Computed values

## cubic AlAuCu₂ in Fm3̄m, pressurized to 7.5 GPa
GGA-PBEsol results
volume: 13.0 Å³/atom

## tetragonal AlPS₄ in P4̄2c
PBE+D3(BJ) results
lattice constant a: 5.690 Å
lattice constant c: 8.672 Å
density: 2.203 g/cm³
mean distance to the nearest neighbour: 2.104 Å
shortest distance from P to its first shell of neighbours: 2.072 Å
longest distance from P to its first shell of neighbours: 2.072 Å